First-principles data

LiMnTiO4 [P3121] was studied in r²SCAN+U, where its ΔE_f equals -2.6 eV/atom.

Y₅N₄ [#166] was studied in r2SCAN, where its ΔE_f equals -1.7 eV/atom.

CaGeTe2 [Pm] was studied in r²SCAN+rVV10, where its ΔE_f equals -1.0 eV/atom.

Within r²SCAN+rVV10, Mg₁₀Bi₂Te₇ [#4] is found to have a ΔE_f of -0.8 eV/atom.

Within r2SCAN, AlAu₂Mg [#225] is found to have a ΔE_f of -0.5 eV/atom.

Within r2SCAN, Zn2V2O7 [P-1] is found to have a ΔE_f of -2.2 eV/atom.

Within r2SCAN, TlAsO₃ [#148] is found to have a ΔE_f of -1.3 eV/atom.

cubic spinel Zn₂GeO₄ [#227] (ISPIN = 1) was studied in r2SCAN, where its ΔE_f equals -1.7 eV/atom.

Within r2SCAN, SrP₂Se₆ [#4] is found to have a ΔE_f of -0.6 eV/atom.

GeMoSe₅ [#2] was studied in r²SCAN+rVV10, where its ΔE_f equals -0.4 eV/atom.

AuCu₅Li₆As₂OCl₂ [#123] was studied in SCAN, where its ΔE_f equals -1.0 eV/atom.

AuAsO₃ [#52] was studied in r2SCAN, where its ΔE_f equals -0.8 eV/atom.

Zr₉C [#194] was studied in r2SCAN, where its ΔE_f equals -0.2 eV/atom.

Ni2TeS2 [P-6m2] was studied in r²SCAN+rVV10, where its ΔE_f equals -0.3 eV/atom.

Y₂Ge [#24] was studied in r2SCAN, where its ΔE_f equals -0.8 eV/atom.

Within r2SCAN, Ga₂AgPd [#129] is found to have a ΔE_f of -0.3 eV/atom.